Computed values

| compound | space group | case | method | remark | result |
|---|---|---|---|---|---|
| CsFe₄Te₄ | Imm2 | - | r2SCAN+DMFT at 600 K with a fixed double counting, paramagnetic, with an assumed rate for phonons | - | ρ(T = 600 K) calculated within DMFT 1031 μΩ-cm; Seebeck coefficient S of the paramagnetic phase at T = 600 K from DMFT -7 μV/K |
| FeCoSi₄ | Cmce | double counting: fixed, bands: r2scan, kelvin: 600 | r2SCAN+DMFT at 600 K with a fixed double counting, paramagnetic, with an assumed rate for phonons | with mostly assumed scattering | ρ(T = 600 K) calculated within DMFT 126 μΩ-cm; DMFT Seebeck coefficient at 600 K -42 μV/K |